Calculated properties

crystal; system; theory; remark; result
the reaction cyclo[C(CH2CH3)(SiH2)CHCHCHCH]* → cyclo[C(CH2CH3)(SiH)CHCHCHCH]* + H* on Ni/Si-terminated NiSi(111); -; r²SCAN+rVV10//rev-vdW-DF2; "the same calculation in rev-vdW-DF2 missed its lab check; the surface itself rearranges; a lower path, on which other bonds change too, may exist; the barrier may be too low, as DFT didn't follow the whole path"; forward barrier E_a,fwd, referenced to the adsorbed reactant 0.05 eV
reaction Rh(acac)(cod)* → Rh(cyclo[CCH2CH2CHCHCH2CH2CH])(acac)* + H* on Rh(211); acac: acetylacetonate, cod: 1,5-cyclooctadiene; optB88-vdW//rev-vdW-DF2; the same calculation in rev-vdW-DF2 missed its lab check; "forward barrier E_a,fwd, referenced to the adsorbed reactant 0.25 eV; E_a,app (from the gas-phase reactant) -2.77 eV"
reaction MoH2(EtCp)2* → MoH2(cyclo[C(CH2CH2)CHCHCHCH])(EtCp)* + H* on Mo(110); -; rev-vdW-DF2; "this method missed its lab check; it probably has a faster way to split"; "forward barrier E_a,fwd, referenced to the adsorbed reactant 0.70 eV; E_a,app (from the gas-phase reactant) -4.07 eV"
elementary step *SiIN(C(CH3)(NCH(CH3)2))(CH(CH3)2) → *SiN(C(CH3)(NCH(CH3)2))(CH(CH3)2) + *I on δ-Ni2Si(100) (Ni-terminated, axes b < a < c); -; rev-vdW-DF2; "this method missed its lab check; the barrier may be too low, as DFT didn't follow the whole path"; forward barrier E_a,fwd, referenced to the adsorbed reactant 0.05 eV
splitting of adsorbed H2 into 2 adsorbed hydrogen atoms on the ruthenium (0001) surface carrying 1.3 cyclopentadienyl groups per square nanometer; surface cell area 1.59 nm²; r²SCAN+rVV10//rev-vdW-DF2; the same calculation in rev-vdW-DF2 missed its lab check on clean surfaces' barriers; "forward barrier E_a,fwd, referenced to the adsorbed reactant 0.01 eV; reverse activation barrier from the separately adsorbed products 0.77 eV; E_a,app (from the gas-phase reactant) -0.64 eV"
reaction Ta((CH3)3CN)(N(CH3)2)* → Ta((CH3)3CN)* + N(CH3)2* on N-terminated ε-TaN(10-11); -; optB88-vdW//rev-vdW-DF2; "the same calculation in rev-vdW-DF2 missed its lab check; only an estimate, as no saddle converged"; forward barrier E_a,fwd, referenced to the adsorbed reactant 0.67 eV
reaction RuCl2(CO)2* → RuCl2(CO)* + CO* on Ru/Si-terminated CsCl-type RuSi(110); -; RPBE//rev-vdW-DF2; further bonds break past the saddle; forward barrier E_a,fwd, referenced to the adsorbed reactant 0.64 eV
reaction Ti(CH3NCH2)* → Ti* + CH3NCH2* on Si-terminated C54-TiSi2(111); -; RPBE//rev-vdW-DF2; "the saddle has no imaginary mode on a rigid slab; an earlier saddle may be higher"; forward barrier E_a,fwd, referenced to the adsorbed reactant 0.98 eV
IrSi(011) surface reaction cyclo[CCHCH2CH2CHCHCHCH]* → cyclo[CCHCH2CHCHCHCHCH]* + H* (silicon termination, unit cell with b < a < c); -; RPBE//rev-vdW-DF2; -; forward barrier E_a,fwd, referenced to the adsorbed reactant 1.08 eV
N atom transfer from adsorbed CH2C(CH)N to the Al-terminated θ-CuAl2(001) surface, leaving CH2CCH*; -; rev-vdW-DF2; "this method missed its lab check; the surface itself rearranges"; forward barrier E_a,fwd, referenced to the adsorbed reactant 1.37 eV
the reaction Co(iPr-amd)* → Co* + iPr-amd* on Al/Co-terminated CoAl(110); iPr-amd: N,N'-diisopropylacetamidinate; r²SCAN+rVV10//rev-vdW-DF2; "the same calculation in rev-vdW-DF2 missed its lab check; the energy of spin polarization is rev-vdW-DF2's; the program warned about an electronic state; the slab's lower magnetic state isn't used"; forward barrier E_a,fwd, referenced to the adsorbed reactant 0.70 eV
surface reaction MoO(NH)Cl(ads) → MoO(NH)(ads) + Cl(ads) on the Mo/N-terminated (001) plane of β-Mo2N; -; RPBE//rev-vdW-DF2; the program warned about an electronic state; forward barrier E_a,fwd, referenced to the adsorbed reactant 0.39 eV
breakdown of SiCl(CH3)3 already adsorbed on iridium (111) into SiCl(CH3)2* and CH3*; -; optB88-vdW//rev-vdW-DF2; "the same calculation in rev-vdW-DF2 missed its lab check; a lower path, on which other bonds change too, may exist"; "forward barrier E_a,fwd, referenced to the adsorbed reactant 1.42 eV; E_a,app (from the gas-phase reactant) 0.71 eV"
the reaction SiF4* → SiF3* + F* on Si-terminated NiSi2(111); -; rev-vdW-DF2; this method missed its lab check; "forward barrier E_a,fwd, referenced to the adsorbed reactant 0.97 eV; E_a,app (from the gas-phase reactant) 0.76 eV"
CH3CH2CH2_ads → CH3CH2CH_ads + H_ads on silicon-terminated TaSi2(10-12); -; RPBE//rev-vdW-DF2; -; forward barrier E_a,fwd, referenced to the adsorbed reactant 0.85 eV
dissociation of adsorbed SiClF into SiF* and Cl* on Si-terminated t-MoSi2(112) (tetragonal); -; optB88-vdW//rev-vdW-DF2; the same calculation in rev-vdW-DF2 missed its lab check; forward barrier E_a,fwd, referenced to the adsorbed reactant 0.34 eV
reaction Al(C2H5)(EtCp)* → Al(C2H5)* + (EtCp)* on Al-terminated RuAl(100); -; rev-vdW-DF2; this method missed its lab check; forward barrier E_a,fwd, referenced to the adsorbed reactant 0.61 eV
COOH_ads → CO2_ads + H_ads on aluminum-terminated Al3Ti(110); -; r²SCAN+rVV10//rev-vdW-DF2; "the same calculation in rev-vdW-DF2 missed its lab check; further bonds break past the saddle"; forward barrier E_a,fwd, referenced to the adsorbed reactant 0.70 eV
decomposition of surface-bound CH3NHCH2 to surface-bound CH3NHCH and hydrogen adatom on Cu(111); -; optB88-vdW//rev-vdW-DF2; the same calculation in rev-vdW-DF2 missed its lab check; forward barrier E_a,fwd, referenced to the adsorbed reactant 1.09 eV
reaction SiH2F(a) → SiH2(a) + F(a) on RhSi(011) in the MnP structure with Si termination (axes b < a < c); -; optB88-vdW//rev-vdW-DF2; the same calculation in rev-vdW-DF2 missed its lab check; forward barrier E_a,fwd, referenced to the adsorbed reactant 0.19 eV
decomposition of surface-bound CH3CH2CH2CH to surface-bound CH3CH2CH2C and hydrogen adatom on W(110); -; optB88-vdW//rev-vdW-DF2; the same calculation in rev-vdW-DF2 missed its lab check; forward barrier E_a,fwd, referenced to the adsorbed reactant 0.23 eV
*CH3NCH → *CH2NCH + *H on the Hf/N-terminated HfN(100) facet; -; r²SCAN+rVV10//rev-vdW-DF2; "the same calculation in rev-vdW-DF2 missed its lab check; the program warned about an electronic state"; forward barrier E_a,fwd, referenced to the adsorbed reactant 1.16 eV
dissociation of SiHI2* into SiHI* and I* on the Si-terminated TiSi(210) surface (lattice parameters b < c < a); -; optB88-vdW//rev-vdW-DF2; "the same calculation in rev-vdW-DF2 missed its lab check; a bond is so stretched that an adsorbate may be little more than its pieces; the path may not begin at the reactant's pose"; forward barrier E_a,fwd, referenced to the adsorbed reactant 0.12 eV
the reaction Al(EtCp)(CH3)2* → Al(EtCp)(CH3)* + CH3* on Al/Ni-terminated NiAl(110); -; RPBE//rev-vdW-DF2; "the reactant is unbound in this method, so this means little; the top lies below the separated reactants or products"; forward barrier E_a,fwd, referenced to the adsorbed reactant -0.23 eV